| Compound | Space group | Case | Functional | Remark | Result |
|---|---|---|---|---|---|
| amorphous oxide of In and Ga in the atomic ratio 1:1 | - | O atom (bonded to 4 Ga; to 3 Ga without the defect; 2.28 Å from the defect) at an O vacancy holding two H (charge +2; as one H on metal and a hydroxyl; the missing O was bonded to 3 Ga; nearest metals Ga at 1.9 Å, Ga at 2.0 Å, Ga at 2.4 Å, In at 3.3 Å and Ga at 3.3 Å) | r2SCAN meta-GGA | not checked against measurements; a learned potential made the glass; without the cell's charged background, about 0.2 eV higher per unit of positive charge; with the core hole its sign may differ | initial-state ΔBE(O 1s) vs. the O mean in the defect-free film 1.13 eV; ΔEB(O 1s, initial state) with respect to the same site in the defect-free cell 0.79 eV |
| N out-diffusion at Al-terminated Al3Ti(110) | - | 1.4 N nm⁻², initial state: lowest-energy site 2.15–5 Å deep, final state: lowest-energy site ≤ 2.15 Å deep | RPBE + harmonic transition-state theory on rescaled rev-vdW-DF2 geometries and vibrations | not checked against measurements | base-10 logarithm of the rate constant in s⁻¹ at 200 °C 0.8; base-10 logarithm of the rate constant in s⁻¹ at 300 °C 2.9; base-10 logarithm of the rate constant in s⁻¹ at 400 °C 4.4 |
| a single Co adatom on Nb(100) | - | - | transition-state theory on r2SCAN+rVV10 | this method missed its lab check on barriers; the prefactor is assumed, and may be tenfold off | exchange rate per path with a surface atom at 25 °C 9.8e-12 s⁻¹; exchange rate per path with a surface atom at 100 °C 5.2e-07 s⁻¹; exchange rate per path with a surface atom at 250 °C 0.12 s⁻¹; exchange rate per path with a surface atom at 400 °C 120 s⁻¹ |
| β-SiC | - | Mo_i diffusion, path: the lowest for long-range travel, charge 0 | HSE06 hybrid DFT | not checked against measurements | activation energy for migration 2.74 eV; migration volume (positive if pressure raises the barrier) 1.1 Å3; strain derivative of the migration barrier for biaxial strain in the (001) plane (tensile positive), minimum over orientations -32 meV/%; strain derivative of the migration barrier for biaxial strain in the (001) plane (tensile positive), maximum over orientations 0 meV/%; lowest (signed) strain coefficient of the migration energy among orientations, under uniaxial tension along [110] -85 meV/%; (∂Em/∂ε)_max over orientations, uniaxial stress along [110], tension positive 51 meV/% |
| TiAl | P4/mmm | L1_0 structure, uniaxial strain normal to (110), lateral lattice fixed | r2SCAN meta-GGA | past the first instability in r2SCAN | shortest Ti–Al bond length at peak stress among bonds present in the unstrained crystal 3.07 angstrom; maximum Ti–Al bond length at peak stress (bonds as defined in the unstrained crystal) 3.07 angstrom |
| diffusion of the Ni self-interstitial along the coincidence interface of Si-terminated NiSi2(111) with O-terminated α-quartz SiO2(0001) | - | near-coincidence 7:4 cell, rotated through 19.1°, SiO2 layer under 2.4% and 2.4% in-plane strain | r2SCAN meta-GGA | this method missed its lab check; an idealized interface; a path might leave an antisite behind | minimum migration barrier over directions, relative to the bulk value 0.14 eV; migration barrier in the easiest direction minus the bulk's, plus the segregation energy -1.52 eV |
| OH-terminated m-HfO2(-111) (terminal OH: 2.3 nm⁻², bridging OH: 2.3 nm⁻²) | - | surface O atom (bonded to H and Hf, and to Si of the adsorbate; accepting an H bond from O; level with the adsorbate-free surface's top heavy atom) beside intact adsorbed SiH3(NEt2), surface coverage 0.76 nm⁻² | HSE06 ΔSCF on r2SCAN+rVV10 geometries | its lab check passed, but had no case like this | O 1s core ionization energy (relative to the vacuum level of the surface with no adsorbate, calibrated using one experimental peak) 537.63 eV; ΔBE(O 1s) vs. the substrate peak 2.44 eV |
| aqueous-phase [Cu(C10H8N2)(H2O)4]2+ | - | octahedral, doublet, ligand bound by 2 ring N; ligand, in any protonation state: 2,2′-bipyridine | B3LYP-D4/C-PCM with no outer waters | - | d(Cu–N_ring) 2.006 angstrom; shortest copper–water bond length 2.055 angstrom; longest Cu–O(aqua) distance 2.383 angstrom |
| pristine (10-10) surface of wurtzite ZnO | - | ordered monolayer of the sulfonic acid C8H18O3S (R-SO3H → RSO3* + H*, R = octyl, H* on a surface anion), coverage 3.98 molecules nm⁻², 2 per surface cell | BEEF-vdW on rev-vdW-DF2 geometries | not checked against measurements | SAM formation energy per molecule vs the unfunctionalized surface and gas-phase precursor (negative if exothermic) -2.84 eV |
| fivefold site of GaF3(01-12) | - | ligand transfer F* + B(CH3)3 → CH3* + BF(CH3)2, which hands CH3 to a top Ga atom (originally bonded to 5 F), 2.01 nm² surface cell | ωB97M-V//r2SCAN+rVV10 | r2SCAN+rVV10 missed its lab check on barriers; a lower path may exist; a more strongly bound state lies off this path | effective barrier including desorption, defined as the largest rise from any state to a later state 1.11 eV |
| Pb2ZrTiO6 | R3m | Pd substituting for Pb (Pd_Pb), site 3a, first coordination shell 9 × O, average site–O distance 2.77 Å | HSE06 hybrid DFT | a lower state may be missing; less sure for a partly filled d or f shell; a charge may not be stable; the host's gap is unsure | (+2/+1) double donor level above the valence band 0.54 eV; (+2/+1) double donor level below the conduction band 3.38 eV; (+1/0) donor level above the valence band 0.58 eV; (+1/0) donor level below the conduction band 3.34 eV |
| Si-Si bond of SiH(OH)-Si on an edge of an H-terminated ten-atom silicon cluster (a (100) surface model), oxidized by H2O2 in the presence of F⁻ in water | - | stepwise oxidation by 1 molar preassociated etchant with 3 added explicit waters | ωB97M-V/SMD//B3LYP-D4 | this method missed its lab check | G_rel of the reactant complex (RC) at 25 °C, with the infinitely separated reactants set to zero 5.2 kJ mol⁻¹; first transition-state Gibbs energy referenced to infinitely separated reactants (silicon–oxygen bond formation and 2 hydrogen transfers, 25 °C) 58.9 kJ mol⁻¹; free energy of the adduct intermediate relative to the isolated reactants at 25 °C 48.0 kJ mol⁻¹; ΔG(TS2) vs. separated reactants (Si–O forming, Si–Si and O–O breaking, 2 H transfers, 25 °C) 57.1 kJ mol⁻¹; product-complex free energy at 25 °C, referenced to the free reactants -489.5 kJ mol⁻¹ |
| zinc-blende ZnS | F-43m | interstitial Na, in the lowest form on its migration path | r2SCAN meta-GGA | not checked against measurements | charge-state +1 relaxation volume, Fermi level pinned to the valence band edge 16.6 Å3; defect relaxation volume in charge state +1 at EF = E_CBM 25.9 Å3 |
| gaseous Si(CF3)Cl2 | - | name: dichloro(trifluoromethyl)silicon | binary-encounter-Bethe (BEB) theory on G0W0 levels//ωB97X-D3(BJ) | not checked against measurements | total electron-impact ionization cross section at 10 eV 0.0194 Å²; total electron-impact ionization cross section at 12 eV 0.183 Å²; total electron-impact ionization cross section at 15 eV 1.10 Å²; total electron-impact ionization cross section at 20 eV 3.77 Å²; total electron-impact ionization cross section at 30 eV 8.27 Å²; total electron-impact ionization cross section at 50 eV 12.5 Å² |
| NiO(iPr-dad) adsorbed on Ni(111) | - | iPr-dad: 1,4-diisopropyl-1,4-diazabutadiene | rev-vdW-DF2 | this method missed its lab check | formation energy (reference states: Ni(s), CH4(g), NH3(g), H2O(g), H2(g)) 6.08 eV |
| amorphous oxide of In and Ga in the atomic ratio 2:1 | - | O atom (bonded to 3 In at 2.04 to 2.10 Å), quenched, defect-free, sample ID 8 | r2SCAN meta-GGA | such values missed their lab check; a learned potential made the glass | ¹⁷O quadrupole coupling constant (C_Q) 4.42 MHz; asymmetry ηQ of the quadrupole coupling tensor 0.33 |
| monoclinic ZrO2 | - | complex of N substituting for O and Ti substituting for Zr (N_O–Ti_Zr), charge 0, spin 1/2, on the O site with 3 Zr at a mean 2.09 Å, about C1 symmetry, nucleus: Zr with 6 O at 2.03 to 2.28 Å and 1 N at 2.24 Å, 2.24 Å from the atom with the most spin | PBEsol on HSE06 geometries | hardly checked against measurements for such a metal; this charge is never the stable one; the isotropic part lacks core polarization | ⁹¹Zr anisotropic hyperfine coupling constant b (A∥ = a + 2b) -0.35 MHz |
| aqueous conversion of [Fe(C3H3O4)(H2O)5]⁺ (octahedral, quintet, ligand bound by 1 carboxyl O, protonated at carboxyl O) to [Fe(C3H3O4)(H2O)3]⁺ (trigonal bipyramidal, quintet, ligand bound by 2 carboxyl O, protonated at carboxyl O) | - | balanced by liquid water; ligand, in any protonation state: malonate | r2SCAN-D4/SMD//B3LYP-D4 with no outer waters | not checked against measurements | standard Gibbs energy change (ΔG°, 25 °C) 10.7 kJ mol⁻¹ |
| the reaction Al(CH3CH(CH2)CH3)2* + Ni(tmeda)Cl2* → Al(CH3CH(CH2)CH3)2Cl* + Ni(tmeda)Cl* on Al-terminated NiAl(100) | - | tmeda: tetramethylethylenediamine | rev-vdW-DF2 | the saddle has no imaginary mode on a rigid slab; the barrier may be far too high, as the path may not begin at the reactant's lowest pose | Ni-Cl bond length in the transition state (breaking bond) 3.75 angstrom; Al···Cl distance in the TS geometry (bond making) 3.60 angstrom; zero-point vibrational energy correction to the forward reaction barrier -0.04 eV |
| SiO2(101) surface (α-cristobalite) bearing 4.9 OH/nm² as single silanols | - | reaction O-SiH3* + H2O2 → O-SiH2(OH)* + H2O (oxidant's insertion; following O-H* + SiH3(NiPr2) → O-SiH3* + HNiPr2; the grafted Si is bonded to one O of the surface), 1.63 nm² surface cell | transition-state theory on ωB97M-V//r2SCAN+rVV10 | not checked against measurements | base-10 logarithm of the rate constant (s⁻¹) at 100 °C, with the adsorbed state as the initial state -7.0; base-10 logarithm of the rate constant (s⁻¹) at 200 °C, with the adsorbed state as the initial state -3.1 |
| V2AlC | P63/mmc | MAX phase, shear on the (0001) plane in the [2-1-10] direction, all other stress components relaxed | RPBE | - | shear component of the Cauchy stress at an imposed shear strain of 1.4% 2.00 GPa; shear component of the Cauchy stress at an imposed shear strain of 3.5% 4.92 GPa; shear component of the Cauchy stress at an imposed shear strain of 7% 9.28 GPa; shear component of the Cauchy stress at an imposed shear strain of 10.5% 12.5 GPa; shear component of the Cauchy stress at an imposed shear strain of 12.2% 13.4 GPa; shear component of the Cauchy stress at an imposed shear strain of 14% 13.8 GPa |
| amorphous oxide of Ga and Zn in the atomic ratio 1:1 | - | O atom (bonded to 2 Ga and 1 Zn; 4.00 Å from the defect) at an O vacancy holding one H (charge +1; as H on metal; the missing O was bonded to 1 Ga and 3 Zn; nearest metals Zn at 2.0 Å, Zn at 2.0 Å, Ga at 2.1 Å, Zn at 2.1 Å and Ga at 3.2 Å) | r2SCAN meta-GGA | not checked against measurements; a learned potential made the glass; without the cell's charged background, about 0.2 eV higher per unit of positive charge; with the core hole its sign may differ | initial-state ΔBE(O 1s) vs. the O mean in the defect-free film -0.16 eV; ΔEB(O 1s, initial state) with respect to the same site in the defect-free cell -0.08 eV |
| an extra Rh atom in hydrogenated amorphous silicon carbonitride (SiCN:H) with 21% H | - | charge 0, mean over cells' lowest sites | DD-PBE0 on r2SCAN geometries | not checked against measurements; the glass is a bond-switching model; the guest binds to a flaw of the glass in some cells; the glass settled further in some cells | solution energy referenced to the isolated Rh atom -4.37 eV |
| AlI3 on Al-terminated Al3Ta(110) with 8.6 preadsorbed CH3 per nm² | - | surface cell area 1.4 nm² | rev-vdW-DF2 | the layer has a lower arrangement that the search missed | maximum Al–I bond distance in the adsorbate 2.54 angstrom |